Simulation summary

the reaction MoBr4(g) + 2 CH3CH2OH(g) → Mo(s) + 2 CH3CHO(g) + 4 HBr(g) was studied in optB88-vdW//rev-vdW-DF2 (remark: this method missed its lab check, putting depositions too far uphill), where its ZPE-uncorrected reaction energy (electronic energies only) equals 2.85 eV, its Δ_rG at 200 °C, p_i = 1 bar for every gas equals 0.38 eV, its Δ_rG at 300 °C, p_i = 1 bar for every gas equals -0.02 eV and its Δ_rG at 400 °C, p_i = 1 bar for every gas equals -0.41 eV.

the reaction Ru(C2H5)Cp(CO)2(g) → Ru(s) + 3/2 C2H4(g) + 2 C2H2(g) + 2 CO(g) was studied in r2SCAN+rVV10//rev-vdW-DF2 (remark: this method missed its lab check, putting depositions too far uphill), where its ZPE-uncorrected reaction energy (electronic energies only) equals 7.34 eV, its Δ_rG at 200 °C, p_i = 1 bar for every gas equals 3.57 eV, its Δ_rG at 300 °C, p_i = 1 bar for every gas equals 2.87 eV and its Δ_rG at 400 °C, p_i = 1 bar for every gas equals 2.17 eV.